{"compound": "TaNb₂Rh", "space_group": "#40", "method": "DFT-r2SCAN", "ε_2^inter(3 eV)": 20, "ε_2^inter(5 eV)": 12}
{"compound": "Sr₃Ni₂Zn₄", "space_group": "#12", "method": "DFT-r2SCAN", "unscreened plasma energy of the conduction electrons [eV]": 3.50, "lowest of the three principal unscreened plasma energies [eV]": 2.35, "lowest plasmon energy ħω_pl [eV]": 10.49, "plasmonic figure of merit −ε′/ε″ at 633 nm": 0.58, "solar energy absorption of an opaque layer [%]": 35, "T_lum (film thickness 10 nm) [%]": 34}
{"compound": "FeRh₄ZnIn₂", "space_group": "#123", "method": "DFT-r2SCAN", "magnetization M [Bohr magnetons per atom]": 0.6}
{"compound": "La₃CuSnSe₇", "space_group": "#173", "method": "r2SCAN+rVV10 shifted to the HSE06 gap", "calculated absorption onset relative to the band gap [eV]": 0.33, "direct absorption edge (α = 10 μm⁻¹) [eV]": 2.87, "direct absorption coefficient at 589 nm [per μm]": 0.00, "photovoltaic efficiency limit of a 0.5 μm film from direct optical transitions [%]": 11.1}